Computed values

| formula | symmetry | case | functional | remark | result |
|---|---|---|---|---|---|
| Ca3PbSe4 | P4/mmm | - | MACE-MPA-0 (machine-learned potential) | - | K0 48 GPa |
| α-carbon tetrafluoride | C2/c | - | rVV10 | doubtful | directionally averaged hole effective mass (harmonic mean) 8.092 m₀ |
| Mn3Al3SiGe2 | Aem2 | - | MACE-MPA-0 (machine-learned potential) | - | V/N 12.6 A^3/atom |
| MoRu | R-3m | in the MoAg lattice | rSCAN | - | density of states within about 0.2 eV of the Fermi energy 1.198 states/eV per atom; mean Fermi speed 4.584 10⁵ m/s |
| Ba2RuFeO6 | Fm-3m | - | r2SCAN | - | formation enthalpy -2.22 eV/atom |
| ordered RuSi0.5Ge0.5 | P3m1 | - | optPBE-vdW | - | relative energy E_rel (reference: P-3m1 ordering) 8.658 meV atom⁻¹ |
| NbS (niobium monosulfide) | P-6m2 | ε_[1-100] = +0.75%, uniaxial | HSE06 | - | computed energy gap 0.00 eV |
| CH5NO2 | Pc | under 4 GPa pressure | r2SCAN+D3(BJ) | - | V/N 7.2 A^3/atom |